Q: What does r²SCAN+rVV10, averaged at 300 K give for hexagonal dysprosium hydroxide?
A: The mean hole effective mass m_h* is 1.23 m_e.